Calculated properties

1. Fe2Co in Fmmm, (010) surface, 9.9 Å film: AM05 E$_{vac}$ − E$_{F}$ 4.63 eV
2. cubic ordered InSe$_{0.75}$S$_{0.25}$ in Pm-3m, no. 221: DFT-LDA volume 23.4 A^3/atom
3. B1 titanium carbide, molybdenum-for-titanium substitution (Mo$_{\mathrm{Ti}}$), 1/16 substitution: revTPSS density of states within about 0.4 eV of the Fermi energy 0.224 states/eV per atom
4. CuPt-ordered Al$_{0.5}$Ga$_{0.5}$As(11-20) slab, 10.2 Å thick layer: WC EA 4.27 eV
5. Li3Ga2AlS6 in C2/m: PBE+D3(BJ) (remark: doubtful: it includes the strain energy of another functional's geometry) formation energy -1.14 eV per atom
6. GeHf3Si2N8 in Pm: DFT (PBEsol) (remark: doubtful) c-axis length 8.262 angstrom
7. monoclinic Bi$_{3}$SbTe$_{6}$ in Cm, no. 8: PBE0 calculated widest band gap in the vicinity of the Fermi level 1.311 eV, calculated energy separation between the highest filled and lowest empty states 1.311 eV
8. vacancy-ordered double perovskite Cs2SnCl6 in Fm-3m, (110) surface, 7.3 Å film: DFT (PBEsol) valence band maximum below the vacuum level 7.19 eV
9. monoclinic ordered Hf$_{0.5}$Zr$_{0.5}$Se$_{2}$ in C2/m, no. 12, nanosheet, 1 monolayer: optB88-vdW hole conductivity effective mass (directional harmonic mean) 0.185 mₑ
10. tetragonal EuAlGa$_{3}$ in I4mm, no. 107: DFT (PBE) largest local spin magnetic moment μ$_{spin}$ 6.555 Bohr magnetons, EuGa$_{4}$–EuAl$_{4}$ mixing energy (I4/mmm endmembers as reference) -3.400 meV atom⁻¹
11. rhombohedral ordered In$_{0.5}$Ga$_{0.5}$Se in R3m, no. 160: r2SCAN meta-GGA electron effective mass 0.11 mₑ
12. beta-TaNO(010) slab, 10.1 Å thick layer: DFT (PBE) valence band maximum below the vacuum level 3.26 eV
13. monoclinic ordered GeS$_{0.5}$Se$_{0.5}$ in P2$_{1}$/m, no. 11: rev-vdW-DF2 average layer-to-layer distance 5.394 angstrom
14. orthorhombic ordered BiSI$_{0.5}$Cl$_{0.5}$ in Pmn2$_{1}$, no. 31: PBE+D3(BJ) hole conductivity effective mass (directional harmonic mean) 0.856 mₑ, BiSCl–BiSI mixing energy (Pnma endmembers as reference) 6.973 meV atom⁻¹
15. hexagonal Mo$_{3}$TlTe$_{3}$(0001) slab in P6$_{3}$/m, no. 176, 9.1 Å thick layer: DFT (PBEsol) valence band maximum below the vacuum level 4.54 eV
16. tetragonal KMgSb(100) slab in P4/nmm, no. 129, 19.4 Å thick layer: vdW-DF-cx EA 2.25 eV
17. monoclinic TiPtSi$_{2}$ in Pm, no. 6, gold-for-platinum substitution (Au$_{\mathrm{Pt}}$) (site 2 of 4), 1/8 substitution: DFT (PBE) (remark: doubtful: it includes the strain energy of another functional's geometry) ΔE$_{sub}$ 1.31 eV
18. Cd2HfZrO6 in R3: MACE-MPA-0 (machine-learned potential) isotropic aggregate V$_{S}$ 2.991 km/s, elastic-constant Debye temperature T$_{D}$ 421.2 K
19. NiAs-type IrSn(10-10) slab in P6$_{3}$/mmc, no. 194, 13.8 Å thick layer: DFT (PBE) density of states within about 0.2 eV of the Fermi energy 0.451 states/eV per atom
20. ordered MoSe$_{0.5}$S$_{1.5}$, nanosheet: SevenNet-l3i5 (machine-learned potential) formation energy -0.84 eV per atom
21. tetragonal Hf$_{4}$N$_{3}$ in I4/mmm, no. 139: r2SCAN meta-GGA volume 13.2 A^3/atom
22. AsP in R3m, (11-20) surface, 16.3 Å film: PBE+D3(BJ) E$_{vac}$ − E$_{F}$ 4.75 eV
23. monoclinic ordered GaP$_{0.2}$As$_{0.8}$ in Cm, no. 8, neutral arsenic on the gallium site (As$_{\mathrm{Ga}}$) (site 4 of 5), relative to the pure elements, supercell of 30 atoms: PBE+D3(BJ) (remark: doubtful: it includes the strain energy of another functional's geometry) formation enthalpy 2.04 eV
24. PtCoOSe in R3m, (11-20) surface, 6.1 Å film: DFT (PBEsol) surface energy σ 0.81 J/m^2